Computed values

| formula | space group | theory | mean electron effective mass [electron masses] |
|---|---|---|---|
| Ba2Ti4O9F2 | C2/m | DFT-r2SCAN | 3.10 |